Calculated properties

r2SCAN on HSE06 geometries predicts that Ge on Si's site next to a vacancy of C in 4H-SiC (P63mc) (4H polytype, charge +1, spin 1/2, on the hexagonal site of Si and the quasi-cubic site of C, about Cs symmetry, nucleus: C with 4 Si at 1.85 to 1.89 Å, 1.85 Å from the atom with the most spin, mean of 2 alike) (remark: in a test radical the isotropic part was over 25% off the all-electron value) has a ¹³C Fermi contact term a of 18.5 MHz and a ¹³C anisotropic hyperfine parameter b (A∥ = a + 2b) of 3.08 MHz. DD-PBE0 on HSE06 geometries gives O on C's site in C (Fd-3m) (charge +1, spin 1/2, about C3v symmetry, nucleus: C with 4 C at 1.53 to 1.55 Å, 2.32 Å from the atom with the most spin, mean of 3 alike) a ¹³C Fermi contact term a of 38.4 MHz, a ¹³C anisotropic hyperfine parameter b (A∥ = a + 2b) of 4.60 MHz and a net unpaired spin inside the atomic Voronoi polyhedron of 0.038 electrons.